Q: What does rev-vdW-DF2 give for BH3 adsorbed on Mo(321) precovered with 1.8 acac per nm² (1.67 nm² cell, acac: acetylacetonate) (remark: the layer has a lower arrangement that the search missed)?
A: The shortest adsorbate-to-substrate B–Mo bond distance is 2.35 Å, the shortest adsorbate-to-substrate H–Mo bond distance is 1.90 Å and the d_max(B-H) within the adsorbate is 1.39 Å.